Computed values

When Hf2TaIr (P4/mmm) (on the lattice of Hf2TaNi) is calculated with HSE06 hybrid DFT, the computed band gap is 0.0 eV.
We ran r2SCAN+SOC on Ca2Co3Pt (R-3m) and found that its density of electronic states g(E) within roughly 0.2 eV on either side of the Fermi level is 0.677 states/eV per atom, its largest atomic spin magnetic moment is 1.749 μB and its maximum absolute local orbital moment is 0.090 μB.
When wurtzite-derived Zn3MoN4 (-3% biaxial strain in the (001) plane, other dimensions held) is calculated with DFT (PBEsol) (remark: without LO-TO splitting), the top zone-centre optical mode is 870 cm^-1.
We ran BEEF-vdW on MgO (P42/mnm) and found that its lowest optical-branch frequency at the BZ center (negative for an imaginary mode) is 123.0 cm^-1.
We ran r2SCAN+D3(BJ) on MnV2S6 (C2/m) (remark: doubtful) and found that its cell volume per atom is 18 Å3/atom.
We ran r2SCAN meta-GGA on BaSrSn2S6 (Amm2) and found that its mh* (harmonic average over directions) is 0.593 m_e.
When GaS (gallium(II) sulfide) (P6_3/mmc) (started as NiAs type) is calculated with HSE06+D3(BJ), the density of electronic states g(E) within roughly 0.2 eV on either side of the Fermi level is 0.250 states/eV per atom and the average Fermi velocity is 8.894 10⁵ m/s.
We ran DFT-LDA on Ag2In2Zr2Te3Se3 (Pm) (remark: doubtful: it includes the strain energy of another functional's geometry) and found that its heat of formation is -0.6 eV per atom.
When PdAlF6 (C2/m) is calculated with r2SCAN+rVV10, the lowest optical-branch frequency at the BZ center (negative for an imaginary mode) is 98.43 cm^-1.
We ran r2SCAN meta-GGA on Ta2Mo3VC3 (P3m1) (on the lattice of Ta2Nb3VC3) and found that its average distance from each atom to its closest neighbor is 2.145 Å and its mean Mo-site bond distance (CN = 3) is 2.147 Å.
We ran r2SCAN meta-GGA on LiAuH2 (R-3m) (-1% uniaxial strain along [11-20]) and found that its cell volume per atom is 11 Å3/atom.
When Cu2CdSnSe2Te2 (Fmm2) is calculated with DFT (PBEsol), the heat of formation is -0.2 eV per atom.
When Ca3SeC3 (Cmmm) (+1.5% uniaxial strain along [010], other dimensions held) is calculated with vdW-DF-C09, the elastic strain energy is 2.443 meV/atom and the uniaxial stress (+ tensile, − compressive) is 2.526 GPa.
We ran PET-OMAD-S (machine-learned potential) on Cd2MgSTe2 (Cm) (remark: without LO-TO splitting) and found that its top zone-centre optical mode is 333 cm^-1.
We ran DD-RSH-CAM on AlCrO2Cl2 (Pmm2) and found that its largest atomic spin magnetic moment is 2.651 μB.
When In2Al2N3P (Pmm2) is calculated with r2SCAN+rVV10+SOC, the cell volume per atom is 15 Å3/atom.
When Zn6TeS4Se (Cm) is calculated with r2SCAN meta-GGA, the heat of formation is -0.9 eV per atom.
When Mg3Pd2Cu (P4/mmm) is calculated with HSE06 hybrid DFT, the computed band gap is 0.0 eV.
When GeSiO4 (P2221) is calculated with r2SCAN+rVV10, the cell volume per atom is 15 Å3/atom.
We ran DD-RSH-CAM on LiAgO2 (C2/m) and found that its computed band gap is 2.7 eV.
When TaP2 (Immm) is calculated with r2SCAN meta-GGA (remark: doubtful), the resistivity ρ at 300 K is 46 uOhm cm.
We ran DFT (PBEsol) on Cd4TeS3 (P-43m) and found that its κl,avg (300 K) is 5.480 W/(m K) and its average lattice thermal conductivity of the isotopically pure crystal at room temperature is 5.582 W/(m K).
When Zr5Ga (Cmmm) is calculated with PET-OMat-S (machine-learned potential), the heat of formation is -0.2 eV per atom.
When AgCuAl2O4 (P-6m2) (-3.6% biaxial strain in the (0001) plane) is calculated with LDA+U, the static εr is 10.